Formula; Symmetry; System; Theory; Remark; Surface energy σ [J/m2]
Zr₃Sc₇K₃S₁₅; Cm; (2 0 3̄) facet; GGA-PBEsol; -; 0.51
B3AsP2; Cmc21; (310) surface; r²SCAN; -; 1.47
NiGaSb; F-43m; (110) surface, no spin; r²SCAN; -; 0.74
Ac₂NTe; P4/nmm; (0 0 1) facet; r²SCAN; -; 0.34
AlScGeO₅; Pbam; (1 1 0) facet; r²SCAN; may be polar; 1.88
Rh3In5GaTe; Fmm2; (100) surface; r²SCAN; -; 0.97
Mo₂N; Cmcm; (0 0 1) facet; r²SCAN; -; 2.64
Hf₄CN; R3̄m; (0001) facet; r²SCAN; -; 2.09
ZnSc₄HfAs₆O₂₄; Imm2; (1 0 0) facet; r²SCAN; -; 0.70
SnRhTi; F4̄3m; (1 0 0) facet; r²SCAN; -; 1.41
Al₁₂Ba₃S₂₀; Pmn2₁; (0 1 0) facet; r²SCAN; -; 0.58
Ac₂BaGeSe₂; Pmmn; (1 0 3) facet; r2SCAN+rVV10; -; 0.62